r2SCAN gives tetragonal MnPd5Ag2 intermetallic (I4/mmm) an average net Bader charge per Mn atom of 0.99 e, an average net Bader charge per Pd atom of -0.24 e and an average net Bader charge per Ag atom of 0.11 e.
r2SCAN gives cubic C1 In2 O1 Ti6 (Fm-3m) an average net Bader charge per Ti atom of 1.16 e, an average net Bader charge per In atom of -1.52 e, an average net Bader charge per C atom of -2.34 e and an average net Bader charge per O atom of -1.55 e.
r2SCAN gives tetragonal FePd3Pt4 intermetallic (I4/mmm) an average net Bader charge per Fe atom of 1.02 e, an average net Bader charge per Pd atom of 0.06 e and an average net Bader charge per Pt atom of -0.30 e.
r2SCAN gives NiPt3 (C2/m) an average net Bader charge per Ni atom of 0.53 e and an average net Bader charge per Pt atom of -0.18 e.
r2SCAN gives tetragonal MgMnIr4Ga2 intermetallic (P4/mmm) an average net Bader charge per Mg atom of 1.63 e, an average net Bader charge per Mn atom of 0.99 e, an average net Bader charge per Ir atom of -1.05 e and an average net Bader charge per Ga atom of 0.79 e.
r2SCAN gives tetragonal Nb8Au intermetallic (I4/mmm) an average net Bader charge per Nb atom of 0.19 e and an average net Bader charge per Au atom of -1.53 e.
r2SCAN gives tetragonal Sc5Mg2Rh2Ag intermetallic (P4/mbm) an average net Bader charge per Sc atom of 1.36 e, an average net Bader charge per Mg atom of 0.62 e, an average net Bader charge per Rh atom of -3.04 e and an average net Bader charge per Ag atom of -1.95 e.
r2SCAN gives monoclinic Ba2CuAu6In intermetallic (C2/m) an average net Bader charge per Ba atom of 1.43 e, an average net Bader charge per Cu atom of 0.25 e, an average net Bader charge per Au atom of -0.62 e and an average net Bader charge per In atom of 0.63 e.